Simulation summary

When a tantalum substitutional on niobium in lead niobium fluoride PbNbF6 (Fm-3m, #225) (site fraction 1/4) is calculated with HSE06, the N(E) within ~0.4 eV of EF is 0.509 states/eV per atom. When the intermetallic Zr2AuAg (100) surface (I4/mmm, #139) (thickness t = 10.6 Å) is calculated with mTASK, the vacuum work function is 3.02 eV. When the lithium rhodium sulfide LiRhS2 (P-3m1, #164) is calculated with PBEsol, the lowest Γ-point phonon frequency excluding acoustic modes (imaginary reported as negative) is 191.9 cm-1. When a neutral barium-on-potassium antisite in potassium barium mercury antimonide KBaHgSb (F-43m, #216) (32-atom supercell, elemental reference states) is calculated with PBEsol (remark: doubtful), the defect formation enthalpy ΔHf is -0.57 eV. When Mn4CoTe6 (R-3) is calculated with r2SCAN (remark: doubtful: the reference from which the result counts may be unsound), the enthalpy of mixing ΔH_mix from the R-3 end members Co5Te6 and Mn5Te6 is 5.572 meV/atom. We ran v2-sregTM on a ruthenium substitutional on tin in L12 Pt3Sn (site fraction 1/8) (remark: doubtful) and found that its net spin magnetization integrated over the cell is 0.768 Bohr magnetons. We ran SevenNet-0 (machine-learned potential) on the Hg2SeTe (010) surface (Pmn21, #31) (thickness t = 9.0 Å) and found that its surface energy per unit area is 0.04 J/m^2. When Br2Cl2Hf (P2/c, #13) is calculated with r2SCAN+D3(BJ), the bulk modulus B0 is 12 GPa. When the (100) facet of potassium copper niobium sulfide K2CuNbS4 (Fddd, #70) (thickness t = 6.9 Å) is calculated with optB88-vdW, the vacuum work function is 4.10 eV. We ran MACE-MPA-0 (machine-learned potential) on intermetallic NiAu2 (I4/mmm, #139) and found that its V/N is 15.7 Å³/atom. When Ga substituting for Zn (6-fold site) in Cu2ZnO4 (R3m) (1 in 4) is calculated with SOGGA, the N(E) within ~0.4 eV of EF is 0.769 states/eV per atom. When intermetallic Fe6CoPtNi4 (Cm, #8) is calculated with r2SCAN, the lattice constant a is 10.84 Å, the lattice parameter b is 3.645 Å and the unit cell dimension c is 7.966 Å. We ran PBEsol on the hafnium iron cobalt nitride Hf6FeCo2N6 (Fmmm, #69) and found that its V/N is 11.3 Å³/atom. We ran r2SCAN on intermetallic Ta5MoIr6 (Pm, #6) and found that its V/N is 15.7 Å³/atom. When the (110) surface of Zn2PAt (I-42d) (6.3 Å film) is calculated with HSE06, the E_vac − E_CBM is 3.54 eV. We ran MACE-MPA-0 (machine-learned potential) on a bismuth substitutional on aluminum in silver aluminum sulfide AgAlS2 (P3m1, #156) (site fraction 1/9) and found that its energy of substitution is 2.22 eV.